{"formula": "wurtzite GaN", "sg": "P63mc", "case": "interstitial W, charge +1, spin 1/2, about Cs symmetry, nucleus: Ga with 4 N at 1.89 to 1.98 Å and 1 W at 2.57 Å, 2.57 Å from the atom with the most spin", "xc": "DD-PBE0 on HSE06 geometries", "e²qQ/h for ⁶⁹Ga [MHz]": -27.4, "atomic spin population (Voronoi partitioning) [electrons]": 0.010}